First-principles data

With DFT-r2SCAN, we obtain for Ru at the Σ11 (113) symmetric tilt grain boundary about [1-10] in bcc Mo (solute on the Mo site 2.0 Å away from the interface plane, boundary area of 0.99 nm² per solute atom) (remark: this method missed its lab check) an E_seg relative to a substitutional site in bulk Mo (negative if bound) of -0.76 eV.